{"compound": "monoclinic Al₆RhIr", "space_group": "C2/m", "method": "PET-MAD-S 1.6 (machine-learned potential)", "bulk modulus K [GPa]": 136}
{"compound": "monoclinic Zr₃Sr₂O₈", "space_group": "C2/m", "method": "DFT (PBEsol)", "bulk modulus K [GPa]": 114}
{"compound": "tetragonal PdRh₄Ti₅", "space_group": "P4/mmm", "method": "DFT (PBEsol)", "bulk modulus K [GPa]": 199}
{"compound": "tetragonal Ga₄PBiSb₂", "space_group": "P4̄2m", "method": "PET-OMat-S (machine-learned potential)", "bulk modulus K [GPa]": 46}
{"compound": "monoclinic Sc₂Y₃SiTe₅", "space_group": "C2/m", "method": "MACE-MPA-0 (machine-learned potential)", "bulk modulus K [GPa]": 48}
{"compound": "RhPdBi4", "space_group": "P4/mmm", "method": "DFT (r2SCAN)", "bulk modulus K [GPa]": 86}
{"compound": "NiPt7Sn8", "space_group": "P-3m1", "method": "PET-OMat-S (machine-learned potential)", "bulk modulus K [GPa]": 119}
{"compound": "monoclinic AlAuS₂", "space_group": "C2/m", "method": "SG4", "bulk modulus K [GPa]": 87}
{"compound": "monoclinic MnTiO₄", "space_group": "P2/c", "method": "SevenNet-0 (machine-learned potential)", "remark": "not the ground state", "bulk modulus K [GPa]": 186}
{"compound": "spinel VMg₂O₄", "method": "MACE-MPA-0 (machine-learned potential)", "bulk modulus K [GPa]": 156}
{"compound": "tetragonal Cd₂Mg₄YLa", "space_group": "P4/mmm", "method": "HSE12", "bulk modulus K [GPa]": 45}
{"compound": "tetragonal NiCoMo₂Ti₄", "space_group": "I4/mmm", "method": "DFT (PBEsol)", "bulk modulus K [GPa]": 182}